Computed values

At the WC level, a neutral Ba interstitial in BaAlGe [P63/mmc] (48-atom cell) shows a N(E) within ~0.4 eV of EF of 0.424 states/eV per atom.

At the HSE06 level, the Sn_{Si} defect in AuSrSi [#187] (1-in-8 replacement) shows a N(E) within ~0.4 eV of EF of 0.443 states/eV per atom.

According to N12, NiPtFe2 [#139] has a N(E) within ~0.4 eV of EF of 0.828 states/eV per atom, a spin polarization around the Fermi energy of -30.79 % and a largest single-site spin moment (m_max) of 2.620 μ_B.

According to r²SCAN+SOC, the Ti_{V} defect in A15 PdV3 (1-in-24 replacement) has a N(E) within ~0.4 eV of EF of 1.231 states/eV per atom.

According to PBEsol, the V_{Zn}^{0} defect (14-fold site) in Zn10Cu2Mg [#2] (26-atom simulation cell) has a N(E) within ~0.4 eV of EF of 0.283 states/eV per atom.

According to r²SCAN+SOC, the V_{S}^{0} defect (site 1 of 3) in Y6BS5 [#12] (36-atom simulation cell) has a N(E) within ~0.4 eV of EF of 0.321 states/eV per atom.

At the rev-vdW-DF2 level, the W_{Mo} defect in Mo4HfSc [#216] (1-in-16 replacement) shows a N(E) within ~0.4 eV of EF of 0.827 states/eV per atom.

According to r2SCAN, the Hf_{Cr}^{0} defect in Cr2ZrHf2N5 [#166] (40-atom simulation cell) has a N(E) within ~0.4 eV of EF of 0.292 states/eV per atom, a spin polarization around the Fermi energy of 3.49 %, a M_tot per cell of 18.6 μ_B and a largest single-site spin moment (m_max) of 2.580 μ_B.